Simulation summary

- In$_2$SnO$_5$ (P-1, #2): r²SCAN+rVV10 ΔE$_f$ -1.86 eV per atom
- Nb$_3$Cr$_2$In (P4$_2$/mmc, #131): r2SCAN volumetric mass density 7.91 g/cc, decomposition energy ΔE$_d$ (compound minus competing phases) 175 meV per atom, cohesive energy 4.66 eV per atom, electronic density of states at the Fermi level N(E$_F$) 0.56 per eV per atom
- BaLaFeMoO$_6$ (Amm2, #38), couplings: orders-hse06, transition: Néel, kelvin: 300: UppASD on a fit to orders in HSE06 f$_{max}$ of the magnon dispersion at 300 K 33.2 THz, linewidth of the highest-frequency magnons at 300 K 2.0 THz, AFM transition temperature T_N (as used in spin dynamics) 596 K
- (102)-oriented chalcopyrite ZnGeAs$_2$ surface (I-42d, #122): r²SCAN+rVV10 specific surface energy 0.88 J m-2
- Ti3NbP5 (P3m1): r²SCAN+rVV10 ΔE$_f$ -1.11 eV per atom
- (211)-oriented TiW$_4$SiB$_2$ surface (I4/mcm, #140): r2SCAN specific surface energy 3.06 J m-2
- Al5N4 (P3m1): r2SCAN ΔE$_f$ -1.30 eV per atom
- ThNi$_2$Rh$_3$ (P6/mmm, #191): r2SCAN volumetric mass density 11.57 g/cc, decomposition energy ΔE$_d$ (compound minus competing phases) 11 meV per atom, cohesive energy 5.74 eV per atom, electronic density of states at the Fermi level N(E$_F$) 0.87 per eV per atom
- MnCrOF$_2$ (P-1, #2): r²SCAN+U largest site-resolved magnetic moment 4.13 μ_B, magnetization 0.00 T, lowest energy among non-FM spin configurations, referenced to FM -91 meV per magnetic atom
- LuScMn2Si2 (P21/c): r2SCAN cell volume per atom 17.2 A^3/atom
- YCu$_6$O$_8$ (Fm-3m, #225): r²SCAN+U energy gain ΔE of the lowest spin order identified, collinear or noncollinear, vs. the candidate's own order 0.0 meV per magnetic atom, energy gain of noncollinear order at fixed geometry 0.0 meV per magnetic atom, energy gain of noncollinear order over the lowest collinear state 0.0 meV per magnetic atom, energy gain of noncoplanar order over the lowest coplanar or collinear state 0.0 meV per magnetic atom, stabilisation of the most favourable collinear or non-collinear magnetic structure with respect to FM 29 meV per magnetic atom, magnetisation with non-collinear order allowed 0.06 T
- Y$_2$NbS$_5$ (R-3m, #166): r²SCAN+rVV10 cell volume per atom 25.0 A^3/atom
- K$_3$OsNb$_2$O$_9$ (Cmcm, #63), element: Os: PBEsol+U+V (U and V by linear response) largest atomic magnetic moment from PBEsol+U+V 1.25 μ_B
- LuFeAl$_2$ (Cmcm, #63): r2SCAN volumetric mass density 6.78 g/cc, decomposition energy ΔE$_d$ (compound minus competing phases) 92 meV per atom, cohesive energy 4.37 eV per atom, electronic density of states at the Fermi level N(E$_F$) 0.55 per eV per atom
- NiAs$_2$S$_4$ (R-3m, #166): r²SCAN+rVV10 ΔE$_f$ -0.19 eV per atom
- MnAl3Ge (Pmm2): r2SCAN largest site-resolved magnetic moment 3.08 μ_B, magnetization 0.00 T, magnitude of the spin polarization at the Fermi level 0.00 %, lowest energy among non-FM spin configurations, referenced to FM -77 meV per magnetic atom
- RuAl$_2$Ge (Pna2$_1$, #33), nonmagnetic calculation: r2SCAN volumetric mass density 6.04 g/cc, cohesive energy 4.70 eV per atom, electronic density of states at the Fermi level N(E$_F$) 0.267 per eV per atom
- NiScSe (I4/mmm, #139): r²SCAN+rVV10 volumetric mass density 5.15 g/cc, decomposition energy ΔE$_d$ (compound minus competing phases) 262 meV per atom, cohesive energy 4.97 eV per atom
- MoCo (P21/m): PBEsol (remark: the magnetic order is undecided) largest site-resolved magnetic moment 1.39 μ_B, magnetization 0.00 T, magnitude of the spin polarization at the Fermi level 0.00 %, lowest energy among non-FM spin configurations, referenced to FM -2 meV per magnetic atom
- LaTiO$_3$ (R-3c, #167): r²SCAN+U G-modulus 69 GPa, Young's modulus E 182 GPa
- Cr$_2$RuS$_5$ (P-1, #2): r²SCAN+rVV10 ΔE$_f$ -0.88 eV per atom
- Li$_6$MnV$_2$O$_6$ (P-3m1, #164): r²SCAN+U calculated minimum direct energy gap 2.38 eV
- ordered Sc$_{0.4}$Ga$_{0.6}$N (Pmn2$_1$, #31): r2SCAN volumetric mass density 5.36 g/cc, decomposition energy ΔE$_d$ (compound minus competing phases) 32 meV per atom, cohesive energy 5.28 eV per atom
- Co$_{11}$Pt$_4$Ge (I4/mmm, #139): r2SCAN G-modulus 79 GPa, Young's modulus E 212 GPa
- MoPd$_{15}$Be$_{16}$ (Fm-3m, #225): PBEsol calculated band-gap energy 0.00 eV
- HfPtSi (Pnma, #62): r2SCAN ΔE$_f$ -1.16 eV per atom
- CuZr2N3 (R3m), (11-20) surface: r2SCAN specific surface energy 1.92 J m-2
- ZrNH (P-62m, #189): r2SCAN volumetric mass density 6.48 g/cc, decomposition energy ΔE$_d$ (compound minus competing phases) -60 meV per atom, cohesive energy 5.63 eV per atom
- CrNbVO6 (P-421m): r²SCAN+U magnetic moment per atom 0.44 μB per atom
- Ag$_2$InGaSe$_4$ (I-4, #82): r²SCAN+rVV10 magnetic moment per atom 0.00 μB per atom
- (01-18)-oriented ZnWN$_2$ surface (R3m, #160): r2SCAN (remark: may be polar) specific surface energy 2.00 J m-2
- SrMnN$_2$ (I-42d, #122): r2SCAN G-modulus 40 GPa, Young's modulus E 108 GPa